Calculations on LaAsO4 in I4_1/a, #88 with r2SCANh yield a calculated least direct gap of 6.10 eV, a calculated band gap with spin-orbit coupling of 6.09 eV, a density of 5.80 g/cm³ and an energy above competing phases of 6 meV/atom.